Computed values

Crystal & Symmetry & System & Theory & Remark & Result \\
\hline
B4 zinc(II) oxide & - & complex of S incorporated on the O sublattice and an O vacancy, charge 0, atom: S with 4 Zn at 2.24 to 2.27 Å, part of the defect & DFT (r2SCAN) & - & QTAIM atomic charge of S in the ground state -0.97 e \\
o-hafnium dioxide & Pca2$_{1}$ & Ti incorporated on the Hf sublattice, most stable geometry for each charge state & DFT (r2SCAN) & the supercell may bias an open shell's anisotropy; not checked against measurements & linear strain dependence of the formation energy under in-plane biaxial tension on (001), defect charge -1, Fermi level pinned at the valence band edge 37 meV/%; formation energy strain slope, uniaxial tension ∥ [100], q = -1, E$_{F}$ − E$_{VBM}$ = 0 25 meV/% \\
amorphous In-Zn mixed oxide with a molar In-to-Zn ratio of 1:5 & - & O atom (bonded to 4 Zn at 1.87 to 1.98 Å), melt-quench model no. 1, without defects & LAK on r2SCAN geometries & such values missed their lab check; a learned potential made the glass; the sign means little, as η is near 1 & ¹⁷O quadrupolar coupling constant C_Q 1.32 MHz \\
OH-covered anatase TiO$_{2}$(001) with 4.7 nm⁻² on-top OH, after one-for-one Cl-for-OH exchange of 1.6 OH nm⁻² & - & reaction OH(surface) + HCl(g) → Cl(surface) + H2O(g), cell area 1.28 nm² & rev-vdW-DF2//r2SCAN+rVV10 & not checked against measurements & coverage-averaged reaction energy, 0 → this coverage -0.04 eV; average reaction energy from 0.8 per nm² to this coverage -0.01 eV \\
In$_{2}$O$_{3}$ in the amorphous phase & - & In atom (bonded to 5 O; 3.96 Å from the defect) (the lower in coupling of 2 such) at an O vacancy (charge 0; the missing O was bonded to 3 In; nearest metals In at 1.9 Å, In at 2.4 Å, In at 3.1 Å, In at 3.7 Å and In at 3.8 Å) & DFT (r2SCAN) & such values missed their lab check, which had only other elements; a learned potential made the glass; the structure isn't a minimum in HSE06; it may ionize in a larger cell; includes a lasting rearrangement of the glass & C_Q(¹¹⁵In) 144 MHz; electric field gradient asymmetry parameter 0.85 \\
α-cristobalite SiO$_{2}$(101) with single silanols (one OH per surface Si) at 4.9 per nm² & - & reaction O-Ru(EtCp)* + N2H4 → O-Ru(NHNH2)* + EtCpH (co-reactant's ligand exchange; following O-H* + Ru(EtCp)(dmpd) → O-Ru(EtCp)* + Hdmpd; the grafted Ru is bonded to one O and one OH of the surface; dmpd = 2,4-dimethylpentadienyl), surface supercell of 1.63 nm² & ωB97M-V//r2SCAN+rVV10 & r2SCAN+rVV10 missed its lab check on barriers; a spin crossing wasn't calculated; the reference surface relaxed to a lower form & barrier height referenced to the adsorbed state 2.09 eV; ΔE‡ measured from the infinitely separated reactants 0.73 eV; reverse activation barrier with an intermediate as starting state 1.12 eV; overall energy barrier including desorption (largest rise from any state to a later one) 3.89 eV \\
conversion of adsorbed CHCHCH(O)CHCCC and adsorbed oxygen into adsorbed CCHCH(O)CHCCC and adsorbed OH on Ru(10-11) & - & - & rev-vdW-DF2 & not checked against measurements & ΔE$_{rxn}$ (species adsorbed separately) -0.14 eV \\
Hf(NMe2)4 adsorbed on amorphous Si3N4 with 4.3 NH2 and 4.3 NH per nm² & - & coverage 0.86 per nm², intact & HSE06-D3//r2SCAN+rVV10 & not checked against measurements; one small patch, and a learned potential made the glass; the surface is metastable, as it has a lower form; a bond of the surface opens & adsorption energy E$_{ads}$ (negative = exothermic) -1.73 eV \\
the aqueous equilibrium [Ce(C2H4NO2)(H2O)7]²⁺ + C2H4NO2⁻ ⇌ [Ce(C2H4NO2)2(H2O)5]⁺ + 2 H2O & - & ligand, in any protonation state: glycinate & LC-ωPBE-D3(BJ)/SMD//B3LYP-D4 with no outer waters & the same calculation in ωB97M-V/SMD missed its lab check; the method's mean absolute error on like measurements is 8.8 log units & decadic logarithm of the complexation constant at 25 °C 9.9 \\
a-InGaZnO$_{4}$ (cooling rate 3 K/ps) & - & O atom (bonded to 2 Ga and 1 Zn; 2.92 Å from the defect) at an O vacancy holding two H (charge +2; as one H on metal and a hydroxyl; the missing O was bonded to 2 In, 1 Ga and 1 Zn; nearest metals Ga at 1.9 Å, Zn at 2.1 Å, In at 2.3 Å, In at 2.5 Å and Zn at 3.3 Å) & HSE06 on r2SCAN geometries & such values missed their lab check; a learned potential made the glass & ¹⁷O quadrupolar coupling constant C_Q 5.54 MHz \\
clean Si(001) 2×1 & - & reaction AsH3(g) → AsH2* + H* (dissociative adsorption; AsH2 goes to the Si atom and H to the Sb atom) at the two atoms of one dimer (bare Si and bare Sb), surface supercell of 2.36 nm² & RPBE//r2SCAN+rVV10 & r2SCAN+rVV10 missed its lab check on barriers; a barrierless path may exist; a lower path may exist & ΔE‡ measured from the infinitely separated reactants 0.75 eV; backward reaction barrier 0.95 eV \\
gas-phase dissociation ZrCp2 → ZrCp + Cp & - & - & r2SCAN-D4//ωB97X-D3(BJ) & not checked against measurements; a ground state's spin is unsure & 0 K bond dissociation energy 4.61 eV \\
tungsten diiodide & Cmce & - & rev-vdW-DF2 & not checked against measurements & E$_{form}$ (from solid W and I₂ gas) -0.43 eV per atom \\
gaseous GaF3(py) & - & name: trifluoro(pyridine)gallium & binary-encounter-Bethe (BEB) theory on Hartree-Fock orbitals with an ωB97M-V threshold & not checked against measurements & ⟨σ$_{ion}$ v⟩ for Maxwellian electrons at kT_e = 2 eV 1.1e-16 m³/s; ⟨σ$_{ion}$ v⟩ for Maxwellian electrons at kT_e = 3 eV 1.3e-15 m³/s; ⟨σ$_{ion}$ v⟩ for Maxwellian electrons at kT_e = 5 eV 1.1e-14 m³/s; ⟨σ$_{ion}$ v⟩ for Maxwellian electrons at kT_e = 10 eV 7.5e-14 m³/s \\
a 3-layer stack of WSi2N4 in AbBcBbA CaAbAaC AbBcBbA stacking & - & sites lettered from the bottom, anions in capitals & rev-vdW-DF2 & not checked against measurements & atom-averaged electrostatic potential of layer 2 minus that of layer 1 (counting from the bottom) -132.0 mV; atom-averaged electrostatic potential of layer 3 minus that of layer 2 (counting from the bottom) 132.0 mV \\
diamond cubic Si & Fd-3m & interstitial F next to interstitial O, charge 0, spin 1/2, about Cs symmetry, nucleus: Si with 4 Si at 2.34 to 2.36 Å, 5.39 Å from the atom with the most spin, mean of 2 alike & hybrid DFT (HSE06) & this charge is never the stable one & net unpaired spin inside the atomic Voronoi polyhedron 0.030 electrons; PAW-sphere s spin population of the atom 0.006 electrons; p contribution to the site's PAW-sphere spin magnetisation 0.010 electrons \\
the aqueous cleavage of the Si-Si bond of Si(OH)-Si under the dimer of a nine-atom cage cut from Si(100) and capped with H (a cluster model of silicon) by F⁻ & - & 3 further explicit waters, etchant at 1 mol/L, associative path & LC-ωPBE-D3(BJ)/SMD//B3LYP-D4 & this method missed its lab check & Gibbs energy change ΔG for forming the prereaction complex from the separated reactants at 25 °C 20.4 kJ/mol; free energy of the Si–F bond-forming transition state TS1 relative to the isolated reactants at 25 °C 49.7 kJ/mol; Gibbs free energy at 25 °C of adduct intermediate Int1 referenced to the infinitely separated reactants 39.1 kJ/mol; free energy of the second transition state (Si–Si bond breaking) with respect to the isolated reactants at 25 °C 75.2 kJ/mol; Gibbs free energy of the second intermediate (bond cleaved, new group on the central atom) relative to the separated reactants at 25 °C 71.4 kJ/mol; Gibbs free energy of TS3 (H transfer) relative to the separated reactants at 25 °C 70.3 kJ/mol \\
cyclo[CCH(O)CH$_{2}$CH$_{2}$CCHCH$_{2}$CH$_{2}$](ads) + O(ads) → cyclo[CCH(O)CH$_{2}$CH$_{2}$CCHCH$_{2}$CH](ads) + OH(ads) on Rh(211) & - & - & harmonic transition-state theory on optB88-vdW//rev-vdW-DF2 & the same calculation in rev-vdW-DF2 missed its lab check on barriers & base-10 logarithm of the per-site forward rate constant in s⁻¹ at 200 °C and unit coverages -2.8; base-10 logarithm of the per-site forward rate constant in s⁻¹ at 300 °C and unit coverages 0.0; base-10 logarithm of the per-site forward rate constant in s⁻¹ at 400 °C and unit coverages 2.0; log10 k$_{b}$ (s⁻¹ per site, unit coverages) at 300 °C -5.8 \\
rhombohedral LaAlO3 & R-3c & F on O's site next to interstitial H, in its lowest form at each charge & DD-r2SCAN & the pair may not be bound; not checked against measurements & charge-state transition level (2+/0) referenced to the VBM 4.35 eV \\
amorphous In-Ga-Zn oxide (In:Ga:Zn = 2:1:1) & - & O atom (bonded to 2 In, 1 Ga and 1 Zn; 3.92 Å from the defect) at interstitial H (charge -1; as a hydroxyl; nearest metals Ga at 2.4 Å, Zn at 2.5 Å, In at 2.6 Å, Zn at 2.7 Å and Ga at 3.1 Å) & HSE06 on r2SCAN geometries & such values missed their lab check; a learned potential made the glass; metals trap two of the electrons, and in HSE06 such forms are almost never as stable as charge +1; includes a lasting rearrangement of the glass & ¹⁷O quadrupolar coupling constant C_Q 3.85 MHz \\
gallium(III) phosphide & P6$_{3}$mc & (0001) I3 (T2) stacking fault, spacing between periodic images d = 51 Å & HSE06 on r2SCAN geometries & a shift away from the gap comes only from the repetition & calculated BGN 0.005 eV; ΔE$_{VBM}$ (E$_{VBM}$ minus that of the perfect crystal) -0.009 eV; conduction band minimum relative to that of the pristine bulk -0.014 eV \\
wurtzite Al$_{0.67}$Sc$_{0.33}$N(0001) film sandwiched between two Pt(111) electrodes under short-circuit boundary conditions & - & 8 cation planes thick, ordered alloy with zigzag chains of the rarer cation, fcc Pt strained to fit the film, abrupt single-domain model, with 1/3 N removed and 1/3 O added for each outermost cation at its top interface, polarized toward the top interface, planes counted from the interface that the polarization points away from & r2SCAN+rVV10 & not checked against measurements & PDOS of cation plane 1 at the Fermi level 0.021 per eV per cation; PDOS of cation plane 2 at the Fermi level 0.0029 per eV per cation; PDOS of cation plane 3 at the Fermi level 0.00033 per eV per cation; PDOS of cation plane 4 at the Fermi level 7.1e-05 per eV per cation; PDOS of cation plane 5 at the Fermi level 8.5e-05 per eV per cation; PDOS of cation plane 6 at the Fermi level 0.00049 per eV per cation \\
the gas-phase dissociation MoBr(CO)3⁻ → Mo(CO)3 + Br⁻ & - & - & ωB97M-V//ωB97X-D3(BJ) & not checked against measurements & ΔE$_{diss}$(0 K) 3.15 eV \\
CCHCHCH(O)CC_ads on molybdenum (321) & - & - & rev-vdW-DF2 & this method missed its lab check & formation energy E$_{f}$ with respect to gaseous CH$_{4}$, H$_{2}$O and H$_{2}$ 4.44 eV \\